compound  space group  functional  remark  formation energy referenced to the P4/nmm phases of CoSiGe and CoAlGe [meV atom⁻¹]
Co2AlSiGe2  P-4m2  RPA@r2SCAN  -  -7.524
Co4AlSi3Ge4  I-42m  LDA  doubtful: it includes the strain energy of another functional's geometry  -4.658